{"formula": "wurtzite aluminum nitride", "case": "substitutional Li impurity at the Al site neighboring a substitutional O impurity at the N site, charge 0, spin 1/2, about Cs symmetry, nucleus: Al with 4 N at 1.87 to 1.89 Å, 1.89 Å from the atom with the most spin", "xc": "PBEsol on HSE06 geometries", "²⁷Al nuclear quadrupole coupling constant (NQCC) [MHz]": 3.10, "spin-up minus spin-down electron count in the atom's Voronoi cell [electrons]": 0.003}